Computed values

Formula & Case & Method & Remark & Log10 of the desorption rate constant in s⁻¹ (200 °C) & Log10 of the desorption rate constant in s⁻¹ (300 °C) & Log10 of the desorption rate constant in s⁻¹ (400 °C) \\
\hline
Al(CH3CH(CH2)CH3)2(acac) adsorbed on Al/Rh-terminated RhAl(110) & acac: acetylacetonate & detailed balance with unit sticking on rev-vdW-DF2 & this method missed its lab check on binding energies & 2.2 & 5.6 & 7.9 \\
SiHF$_3$_ads on ruthenium (0001) & - & detailed balance with unit sticking on r2SCAN+rVV10//rev-vdW-DF2 & the same calculation in rev-vdW-DF2 missed its lab check on binding energies & 12.0 & 12.4 & 12.7 \\
Al(CH$_3$)ClF on the Al-terminated (100) surface of RuAl & - & detailed balance with unit sticking on optB88-vdW//rev-vdW-DF2 & the same calculation in rev-vdW-DF2 missed its lab check on binding energies & -6.4 & -2.1 & 0.8 \\
SiH$_4$ adsorbed on the Si/Ti termination of Ti$_5$Si$_3$(0001) & - & detailed balance with unit sticking on RPBE//rev-vdW-DF2 & the same calculation in rev-vdW-DF2 missed its lab check on binding energies; its magnetic state may differ from rev-vdW-DF2's; the program warned about an electronic state & -0.9 & 2.1 & 4.2 \\
SiF$_2$ on the Si-terminated (10-12) surface of NbSi$_2$ & - & detailed balance with unit sticking on RPBE//rev-vdW-DF2 & the same calculation in rev-vdW-DF2 missed its lab check on binding energies & 2.6 & 5.0 & 6.6 \\
MoO$_2$_ads on molybdenum (321) & - & detailed balance with unit sticking on r2SCAN+rVV10//rev-vdW-DF2 & the same calculation in rev-vdW-DF2 missed its lab check on binding energies & -66.0 & -51.3 & -40.9 \\
CH2CO adsorbed on Rh(111) & - & detailed balance with unit sticking on rev-vdW-DF2 & this method missed its lab check on binding energies & -0.5 & 2.7 & 4.9 \\
Al(CH3)2Cl adsorbed on Al-terminated Al3Ta(110) & - & detailed balance with unit sticking on rev-vdW-DF2 & this method missed its lab check on binding energies & 2.6 & 5.2 & 7.1 \\
WO2I adsorbed on W(110) & - & detailed balance with unit sticking on optB88-vdW//rev-vdW-DF2 & the same calculation in rev-vdW-DF2 missed its lab check on binding energies; some starts fell apart, so it may be short-lived & -37.6 & -27.7 & -20.9 \\
CH4 adsorbed on Mo/N-terminated β-Mo2N(001) & - & detailed balance with unit sticking on rev-vdW-DF2 & this method missed its lab check on binding energies & 11.5 & 11.8 & 11.9 \\
SiF$_2$I$_2$ adsorbed on the Ni/Si termination of NiSi(111) & - & detailed balance with unit sticking on rev-vdW-DF2 & this method missed its lab check on binding energies & 11.6 & 12.4 & 13.0 \\
CpH adsorbed on Al/Ir-terminated IrAl(110) & - & detailed balance with unit sticking on r2SCAN+rVV10//rev-vdW-DF2 & the same calculation in rev-vdW-DF2 missed its lab check on binding energies & -6.8 & -2.4 & 0.6 \\